DFT results

monoclinic HfO2 (space group P21/c), La on Hf's site next to interstitial H, charge +1, spin 1/2, about C1 symmetry, nucleus: Hf with 7 O at 2.02 to 2.28 Å, 3.91 Å from the atom with the most spin by r²SCAN on HSE06 geometries (remark: the isotropic part lacks core polarization) -> isotropic ¹⁷⁷Hf hyperfine coupling a 2.08 MHz, axial ¹⁷⁷Hf hyperfine coupling b (A∥ = a + 2b) 3.33 MHz
reaction HBr* → Br* + H* on Si-terminated C54-TiSi2(111) precovered with 8.8 Br per nm², in-plane cell area 1.36 nm² by harmonic transition-state theory on r²SCAN+rVV10//rev-vdW-DF2 (remark: the same calculation in rev-vdW-DF2 missed its lab check on clean surfaces' barriers; the layer has a lower arrangement that the search missed; the surface itself rearranges; the layer rearranges into a higher form than its reference, and a lower one may exist; the search may have missed a lower arrangement of the layer; may include a further rebuilding of the surface; the layer is metastable) -> log10 of the reaction probability per collision from the gas (300 °C, if the layer doesn't block it) -9.4
layered hexagonal GaN doped with 16.7 cat% Lu, held flat, fully relaxed Ga40Lu8N48 supercell, one special quasi-random structure by DFT-r2SCAN (remark: not checked against measurements) -> lattice constant a 3.407 Å, lattice constant c 4.720 Å
tetragonal (P42/nmc) Hf0.5Zr0.5O2 with Al on 3.12% of the cation sites, Ga on 3.12% of the cation sites and compensating vacancies on 1.56% of the O sites, stress-free, one quasi-random Hf15Zr15AlGaO63 cell by DFT-r2SCAN (remark: the same calculation in r2SCAN+rVV10 missed its lab check; the tetragonal cell is distorted, and is tetragonal only on average; the cell is held, and may deform if free; linear only in small fields) -> mean static permittivity (at fixed strain) 41.7, lowest principal static permittivity (at fixed strain) 19.2, middle principal static permittivity (at fixed strain) 44.9, highest principal static permittivity (at fixed strain) 61.2
(21-30) 180° domain wall in wurtzite InN, stepped IDB* (a kink each 2½ cells), propagating through movement of those kinks, under +4% c-plane biaxial strain by DFT-r2SCAN (remark: not checked against measurements; one structure has almost no gap) -> wall energy 181.4 mJ/m², barrier for the whole wall to move one step 81.4 mJ/m²
Al solute at the (11-21)[1-100] STGB in hcp Ru, substituted for Ru, areal solute concentration 1.19 atoms/nm² by r²SCAN + Landauer transport (remark: this method missed its lab check on pure metals' clean boundaries; may not be converged) -> specific resistance added to the clean boundary's 0.092 fΩ m², specific resistance 0.488 fΩ m², mean electron reflection probability 43.3 %, Landauer conductance per area 0.8879 ×10¹⁵ S/m²
GaInO4Zn (space group P2/m), F in an interstitial position next to Mg incorporated on the Zn sublattice, Ga and Zn ordered in rows, charge 0, spin 1/2, about C1 symmetry, nucleus: Ga with 4 O at 1.81 to 1.86 Å, 1.81 Å from the atom with the most spin by DFT-HSE06 (remark: a lower, rearranged state exists; the isotropic part lacks core polarization) -> principal ⁶⁹Ga hyperfine value (smallest in size) -80.1 MHz, principal ⁶⁹Ga hyperfine value (middle in size) -81.2 MHz, principal ⁶⁹Ga hyperfine value (largest in size) -81.9 MHz
the aqueous equilibrium [Hf(OH)4(H2O)2] + HNO2 ⇌ [Hf(NO2)(OH)3(H2O)2] + H2O, ligand, in any protonation state: nitrite by r²SCAN-D4/SMD//B3LYP-D4 with no outer waters (remark: not checked against measurements, and ωB97M-V/SMD's mean absolute error on binding constants is 8.1 log units) -> log10 of the equilibrium constant at 25 °C 5.3
NiSi(010) (clean surface, Pnma indexing, b = shortest axis), C atom (in CH3Ga; bonded to 3 H and Ga) of reacted GaMe3 (split into CH3Ga (on Ni and Si) and 2 × CH3 (on Si)), adsorbed at a surface density of 0.89 × 10¹⁴ per cm² by r²SCAN ΔSCF on r²SCAN+rVV10 geometries (remark: its lab check passed, but had no case like this; the thin slab distorts; the surface is metastable, as it has a lower form; other products may be lower) -> core-level C 1s binding energy (from the Fermi level, calibrated to one measured line) 283.49 eV
complex of added hydrogen and a trivalent silicon center (back-bonded to three O) near the interface in SiO2-covered polar-face 4H-SiC, a-SiO2, 4.6 Å from interface 1 with the Si-terminated (0001) face of 4H-SiC by HISS (remark: one site in one model; shallow levels aren't counted; a lower structure may be missing) -> stable charge across the gap of 4H-SiC 0.00 e
zinc-blende GeSi, Fe in an interstitial position, an ordered alloy, charge 0, spin 1, about Td symmetry by r²SCAN on HSE06 geometries -> net spin on all the Fe atoms 2.17 electrons, net spin on all the Ge atoms -0.21 electrons, net spin on all the Si atoms 0.05 electrons
Cu2ScSi2 (space group I4/mmm), monocrystalline with (100) top facet, current flow along [010], zero surface specularity by r²SCAN + a Boltzmann size-effect model (remark: not checked against measurements; its bulk resistivity comes from a calculation that missed its lab check) -> square-wire resistivity at 295 K (5 nm wide) 47.8 μΩ cm, square-wire resistivity at 295 K (10 nm wide) 28.6 μΩ cm, square-wire resistivity at 295 K (20 nm wide) 18.6 μΩ cm
Ru2Si (space group Pnma) by RPBE + Boltzmann transport (remark: the same calculation in r2SCAN missed its lab check; the mean free path is too short for Boltzmann transport to be reliable) -> electron mean free path at 295 K, as ρλ over the phonon-limited resistivity (along a) 2.59 nm, electron mean free path at 295 K, as ρλ over the phonon-limited resistivity (along b) 3.28 nm, electron mean free path at 295 K, as ρλ over the phonon-limited resistivity (along c) 2.86 nm, current-weighted electron mean free path at 295 K (along a) 3.01 nm, current-weighted electron mean free path at 295 K (along b) 3.82 nm, current-weighted electron mean free path at 295 K (along c) 3.26 nm
adsorbed Si atom on Si-terminated LaSi2(112) (ThSi2 structure), lowest-energy termination, no surface reconstruction by DFT-r2SCAN (remark: not checked against measurements; this ideal face wouldn't be stable in equilibrium) -> effective formation energy (against the bulk, stoichiometric crystal at 300 °C) 0.13 eV
gaseous Zr(SH)2, name: bis(sulfanyl)zirconium by ωB97M-V//ωB97X-D3(BJ) -> Zr 5s share of the extra electron's orbital in the relaxed anion 52 %, Zr 4d share of the extra electron's orbital in the relaxed anion 38 %, H 1s share of the extra electron's orbital in the relaxed anion 4 %, root-mean-square radius of the extra electron's orbital in the relaxed anion 2.3 Å
amorphous HfOF2, ligand transfer F* + AlCl(CH3)2 → CH3* + AlFCl(CH3), which hands CH3 to a top Hf atom (originally bonded to 6 F), 1.39 nm² cell by transition-state theory on RPBE//r²SCAN+rVV10 (remark: r2SCAN+rVV10 missed its lab check on barriers; a higher saddle may lie on the way; a lower path may exist; one site of one small amorphous model; the barrier may be largely the molecule's release from another site; the products lie above the transition state) -> log10 of the rate of crossing the barrier in s⁻¹ (from the gas at 1 Torr, per free site, 350 °C) -7.8, log10 of the rate constant of crossing the barrier in s⁻¹ (from the adsorbed state, 150 °C) -2.2, log10 of the rate constant of crossing the barrier in s⁻¹ (from the adsorbed state, 250 °C) 0.5, log10 of the rate constant of crossing the barrier in s⁻¹ (from the adsorbed state, 350 °C) 2.3